DFT results

Compound, Space group, System, Method, Remark, Result
gaseous Rh(dmae), -, name: (2-dimethylaminoethoxo)rhodium, ωB97M-V//ωB97X-D3(BJ), a ground state's spin is unsure; spin-contaminated, ground-state spin multiplicity 1
aqueous cleavage of the Ge-O bond of Ge(OH)3-OSiH3 (a cluster model of SiGe's oxide) by HF2⁻ with NH4⁺, -, "1 M pre-complexed etchant, +3 explicit H2O, associative route", PBE0-D3(BJ)/SMD//B3LYP-D4, this method missed its lab check; the change with temperature is unreliable; the vibrations don't confirm a saddle, "log10 of the Eyring rate per bond in s⁻¹ (80 °C, 1 mol/L of preassociated etchant) 6.7"
corundum (Al2O3), -, "aluminum-site iridium, spin magnetic moments of 1 and 0 μB in charge states +1 and 0, respectively", r2SCAN meta-GGA, such values missed their lab check, emission width at 0 K (electron capture at charge +1) 0.70 eV
amorphous InGaZnO4 with 6.9 OH per nm², -, "surface Ga atom (bonded to 4 O, and to N of the adsorbate; 1.0 Å below the adsorbate-free surface's top heavy atom) beside the adsorbed product of the step O-H* + Hf(NMe2)4 → O-Hf(NMe2)3* + HNMe2, coverage 0.86 per nm²", r²SCAN ΔSCF on r²SCAN+rVV10 geometries, "its lab check passed, but had no case like this; one small patch, and a learned potential made the glass; the surface is metastable, as it has a lower form; its calibration, in a metal, may not carry over; the product may have lower forms", "core-level Ga 2p3/2 binding energy (from the vacuum level of the adsorbate-free surface, calibrated to one measured line) 1121.86 eV"
polar orthorhombic (Pca21) ZrO2 with Gd on 6.25% of the cation sites and compensating vacancies on 1.56% of the O sites, -, "(111) film at +2% biaxial strain, one quasi-random Zr30Gd2O63 cell, lowest unconstrained path found for polarization reversal in 32 formula units", DFT-LDA, not checked against measurements, switching barrier 2.7 meV per formula unit
"Si(100)-(2×1), with one F on each dimer atom", -, -, r²SCAN+rVV10, "a thin slab's edges, which may be those of its other face", valence band maximum relative to the vacuum level -6.68 eV; conduction band minimum relative to the vacuum level -5.48 eV
amorphous In-Zn oxide (In:Zn = 1:3), -, "Zn atom (neighbours O at 2.00, 2.04, 2.09, 2.11 and 2.37 Å; H at 1.74 Å; nearest metal Zn at 2.78 Å; 1.74 Å from the defect) at interstitial H (charge 0; as H on metal; nearest metals Zn at 1.7 Å, Zn at 1.8 Å, Zn at 2.8 Å, Zn at 2.9 Å and In at 2.9 Å)", LAK on r²SCAN geometries, a learned potential made the glass; the structure isn't a minimum in HSE06; this form is never the stable one in HSE06, net s spin on the atom (in its PAW sphere) -0.010 electrons; net p spin on the atom (in its PAW sphere) 0.005 electrons; net d spin on the atom (in its PAW sphere) 0.070 electrons
Ru at the Σ5 (001) twist grain boundary in bcc Mo, -, one solute atom per 0.99 nm², DFT (PBEsol), only its sign in r2SCAN was checked against measurements, Rice-Wang change in the work of separation per solute atom (negative if embrittling) (solute at its most stable site on either fracture surface) 0.05 eV
TaCl4(C2H4)⁻ formation by electron attachment to gas-phase TaCl5(C2H4) with loss of a neutral chlorine atom, -, -, B2GP-PLYP-D3(BJ)//ωB97X-D3(BJ), not checked against measurements, thermochemical threshold energy at 0 K 0.35 eV
dissociation of adsorbed HN(CH3)2 into adsorbed CH3NHCH2 and H on the Al/Co-terminated CoAl(110) surface, -, -, optB88-vdW//rev-vdW-DF2, not checked against measurements, reaction energy (each species adsorbed separately) -0.24 eV
Pt(111)/w-Al0.67Sc0.33N(0001)/Pt(111) capacitor in short circuit, -, "8 cation planes thick, ordered alloy with zigzag chains of the rarer cation, fcc Pt strained to fit the film, abrupt single-domain model, with 1/3 N removed and 1/3 O added for each outermost cation at its top interface, polarized toward the top interface", RPBE on r²SCAN+rVV10 geometries, not checked against measurements; includes any change in the interface's reconstruction, "energy change from the stoichiometric interface (relative to N2 and O2 at 0 K, uncorrected) -3.45 eV per N replaced"
gaseous AlMe(Me-amd), -, "name: (N,N'-dimethylacetamidinato)(methyl)aluminium", ωB97M-V without VV10//ωB97X-D3(BJ), -, dipole moment 4.05 D
beta-N4Si3, "P6_3/m, hexagonal", "rhodium interstitial, spin magnetic moments of 1 and 2 μB in charge states +2 and +1, respectively", HISS, -, mass-weighted displacement ΔQ between the charge states (+2/+1) 1.60 amu^½ Å; largest displacement of an atom between the charge states (+2/+1) 0.18 Å
a-WO3 with 4.1 OH/nm² (W native oxide model), -, "reaction OH* + Hacac → acac* + H2O (Hacac = acetylacetone (enol)), 1.46 nm² periodic slab model", HSE06-D3(BJ)//r²SCAN+rVV10, r2SCAN+rVV10 missed its lab check on barriers; one patch of a glass that a learned potential made, activation barrier (from the adsorbed state) 1.30 eV; transition-state energy (relative to the separated reactants) 0.23 eV
pristine (-111) facet of m-ZrO2, -, "W atom (in F5W; bonded to 5 F, and to 2 O of the surface) of reacted WF6 (split into F5W (on O and Zr) and F (on Zr)), coverage 0.75 × 10¹⁴ cm⁻²", r²SCAN+rVV10, other products may be lower, shortest bond length W-F 1.84 Å; longest bond length W-F 2.08 Å; shortest bond length W-O (to the surface) 1.88 Å; longest bond length W-O (to the surface) 1.95 Å; height above the adsorbate-free surface's top heavy atom 1.2 Å
"amorphous multicomponent oxide with In, Ga and Zn cations in a mole ratio of 3:1:1", -, "O atom (bonded to 2 In, 1 Ga and 1 Zn; 3.16 Å from the defect) at interstitial H (charge -1; as a hydroxyl; nearest metals Zn at 2.3 Å, Zn at 2.4 Å, Ga at 2.5 Å, Ga at 2.6 Å and In at 2.6 Å)", LAK on r²SCAN geometries, "such values missed their lab check; a learned potential made the glass; it may ionize in a larger cell; metals trap two of the electrons, and in HSE06 such forms are almost never as stable as charge +1", quadrupole coupling C_Q of ¹⁷O -2.03 MHz
N occupying the oxygen site in a-In2O3, -, -, DD-PBE0, "a learned potential made the glass; not checked against measurements, and a related check on crystals missed", standard deviation over sites of the transition level (+1/-1) 0.24 eV; standard deviation over sites of the transition level above valence band (+1/-1) 0.27 eV
the reaction TaH(Cp)* → Ta(Cp)* + H* on N-terminated ε-TaN(10-11), -, -, RPBE//rev-vdW-DF2, this method puts whole depositions too far uphill, reaction energy (each species adsorbed separately) 0.07 eV
gaseous Ir(EtCp)(cod), -, "10 Pa in 100 Pa of N2, cod: 1,5-cyclooctadiene", unimolecular rate theory on ωB97M-V//PBE0-D3(BJ), this method missed its lab check on main-group rates; faster routes may be missing, log10 of an upper bound on the total one-step unimolecular decomposition rate in s⁻¹ (100 °C) -28.8; log10 of an upper bound on the total one-step unimolecular decomposition rate in s⁻¹ (200 °C) -18.6; log10 of an upper bound on the total one-step unimolecular decomposition rate in s⁻¹ (300 °C) -12.0; log10 of an upper bound on the total one-step unimolecular decomposition rate in s⁻¹ (400 °C) -7.3; temperature at which an upper bound on the total one-step unimolecular decomposition rate reaches 0.01 s⁻¹ 565 °C
Si(001)–SiO2 interface subjected to a biaxial compression of 1.5%, -, O atom (bonded to 2 Si at 1.59 Å with an angle of 167°; 5.8 Å into the amorphous SiO2 from the interface) in a stack, r²SCAN ΔSCF on HSE06 geometries, atoms' shifts narrowly missed their lab check; one small model of the interface, core-level O 1s binding-energy shift (relative to the mean line inside the amorphous SiO2) -0.08 eV
vapor-phase oxidative addition (OA) step RhCl(PF3)2 + H2 → RhH2Cl(PF3)2, -, -, ωB97M-V//ωB97X-D3(BJ), this method missed its lab check on transition metals' reaction enthalpies, reaction enthalpy at 298 K -41.5 kJ/mol; Gibbs energy of reaction at 100 °C and 1 bar 1.7 kJ/mol; Gibbs energy of reaction at 200 °C and 1 bar 13.8 kJ/mol; Gibbs energy of reaction at 300 °C and 1 bar 26.0 kJ/mol; Gibbs energy of reaction at 400 °C and 1 bar 38.2 kJ/mol
hydroxylated β-Ga2O3(010) with 5.8 terminal and 5.8 bridging OH/nm², -, "reaction O-H* + InMe2(dmp) → O-InMe(dmp)* + CH4 (first ligand exchange; dmp = 3-dimethylaminopropyl), 1.37 nm² simulation cell", rev-vdW-DF2//r²SCAN+rVV10, r2SCAN+rVV10 missed its lab check on barriers; a higher saddle may lie on the way; a lower path may exist, "activation barrier (from the adsorbed state) 0.59 eV; transition-state energy (relative to the separated reactants) -0.11 eV; overall barrier (largest rise from any state to a later one, desorption included) 0.59 eV"
gaseous CF2C(O)OH, -, -, ωB97M-V//ωB97X-D3(BJ), not checked against measurements, adiabatic electron affinity 1.71 eV
an intermediate of the gas-phase ligand exchange HfF4 + BH3 → HfHF3 + BH2F, -, "singlet, with both the old and the new bonds", PBE0-D3(BJ)//ωB97X-D3(BJ), not checked against measurements, enthalpy at 298 K relative to the separated reactants -73.4 kJ/mol
zinc blende AlN with In on 8.33% of the cation sites, -, "stress-free, one quasi-random Al44In4N48 cell", r²SCAN+rVV10, not checked against measurements, energy relative to the wurtzite phase 39.9 meV per formula unit
adsorbed SiH4 + adsorbed Br → adsorbed SiH3 + adsorbed HBr on Si-terminated NbSi2(10-12), -, -, harmonic transition-state theory on r²SCAN+rVV10//rev-vdW-DF2, "the same calculation in rev-vdW-DF2 missed its lab check on barriers; the surface itself rearranges; a lower path, on which other bonds change too, may exist; only an estimate, as no saddle converged", "log10 of the forward rate constant in s⁻¹ (200 °C, per site at unit coverages) -5.7; log10 of the forward rate constant in s⁻¹ (300 °C, per site at unit coverages) -2.3; log10 of the forward rate constant in s⁻¹ (400 °C, per site at unit coverages) 0.1; log10 of the backward rate constant in s⁻¹ (300 °C, per site at unit coverages) 7.9"
Σ51 (117)[1-10] symmetric tilt grain boundary in bcc W, -, -, r2SCAN meta-GGA, this method missed its lab check, grain boundary energy 2.702 J/m²; excess volume per area 0.32 Å
4H-CSi, -, "carbon–vacancy defect pair (C_{Si}–V_{Si}), 4H polytype, charge -2, spin 1, on the hexagonal site of Si and the quasi-cubic site of Si, about C1 symmetry, nucleus: C with 4 C at 1.57 to 1.69 Å, part of the defect, 1.57 Å from the atom with the most spin", DD-PBE0 on HSE06 geometries, -, isotropic ¹³C hyperfine coupling a -13.5 MHz; axial ¹³C hyperfine coupling b (A∥ = a + 2b) 0.42 MHz; net spin on the atom (in its Voronoi cell) -0.010 electrons
Ge_Se in free-standing monolayer 1T-PtSe2, -, -, dielectric-dependent range-separated hybrid r²SCAN, -, most stable charge with Fermi level in mid gap 0.00 e; highest stable charge 1 e; lowest stable charge -1 e
hcp Ru(0001)/NaCl-type TaN(001)/hcp Ru(0001) double interface enclosing 4 atomic planes of TaN, -, "layers named in order from the bottom, domain matching 15:10:15 in surface cells, strain within 1.8%, close-packed rows offset in azimuth by 4° then 4° relative to the preceding layer", r2SCAN meta-GGA, an idealized interface, interlayer spacing (between the lower Ru and the TaN) 2.51 Å; shortest Ru-N distance (between the lower Ru and the TaN) 2.30 Å; shortest Ru-Ta distance (between the lower Ru and the TaN) 2.45 Å
gas-phase dissociative electron attachment e⁻ + SiMe2(NEtMe) → SiMe(NEtMe) + CH3⁻, -, -, ωB97M-V//ωB97X-D3(BJ), not checked against measurements, thermochemical threshold energy at 0 K 1.90 eV
polar orthorhombic Hf0.5Zr0.5O2 (space group 29) with a cation-site Ti fraction of 6.25%, -, "film orientation (111), +1% biaxial strain, Hf15Zr15Ti2O64 simulation cell, one quasi-random structure", r²SCAN+rVV10, not checked against measurements, mean static permittivity (at fixed strain) 26.5; static permittivity normal to the film (at fixed strain) 25.3; mean optical permittivity 5.00; static permittivity along the long axis a (at fixed strain) 22.2; static permittivity along b (at fixed strain) 28.7; static permittivity along the polar axis c (at fixed strain) 28.6